Simulation summary

| crystal | case | functional | remark | reverse activation energy relative to the separately adsorbed products [eV] |
|---|---|---|---|---|
| the reaction SiH2Cl2* → SiH2Cl* + Cl* on Si-terminated MnP-type RhSi(011) (axes b < a < c) precovered with 12.6 Si per nm² | 1.58 nm² cell | r2SCAN+rVV10//rev-vdW-DF2 | the same calculation in rev-vdW-DF2 missed its lab check on clean surfaces' barriers; the surface itself rearranges; the search may have missed a lower arrangement of the layer | 1.45 |
| reaction Si<sub>3</sub>H<sub>8</sub>* → SiH<sub>3</sub>SiH<sub>2</sub>* + SiH<sub>3</sub>* on Si-terminated Mo<sub>3</sub>Si(110) whose surface already holds 3.0 CO per nm² | lateral cell area: 1.35 nm² | rev-vdW-DF2 | this method missed its lab check on clean surfaces' barriers; an adsorbate has partly split | 1.52 |
| SiH<sub>2</sub>Cl<sub>2</sub>* → SiH<sub>2</sub>Cl* + Cl* on Si-terminated NiSi<sub>2</sub>(111) with 8.7 Cl nm⁻² preadsorbed | lateral cell area: 1.15 nm² | rev-vdW-DF2 | this method missed its lab check on clean surfaces' barriers; the surface itself rearranges; the layer rearranges into a higher form than its reference, and a lower one may exist; the barrier may be too high, as the path starts above the reactants' lowest state | 1.37 |
| SiH<sub>3</sub>CH<sub>3</sub>* → CH<sub>3</sub>* + SiH<sub>3</sub>* on the (111) face of NiSi, Ni/Si-terminated, with 6.9 Cl nm⁻² preadsorbed | lateral cell area: 1.16 nm² | r2SCAN+rVV10//rev-vdW-DF2 | the same calculation in rev-vdW-DF2 missed its lab check on clean surfaces' barriers; the layer rearranges into a higher form than its reference, and a lower one may exist; the barrier may be too high, as the path starts above the reactants' lowest state; the saddle has no imaginary mode on a rigid slab | 2.33 |